DFT results

Al2GaN3 (P3m1) by GGA-PBEsol -> Debye temperature derived from elastic moduli 776.2 K
ordered NiGe0.5Si0.5 (Pmn21) by SevenNet-l3i5 (machine-learned potential) (remark: without LO-TO splitting) -> highest optical phonon frequency at Γ 350 1/cm
gamma-TiCu (P4/nmm) by LDA -> DOS near E_F (about ±0.2 eV) 0.607 states/eV per atom, Fermi-surface average of v_F 3.938 10⁵ m/s
La2ScAlO6 (P-6m2) by r²SCAN -> mean atomic volume 14.3 Å³/atom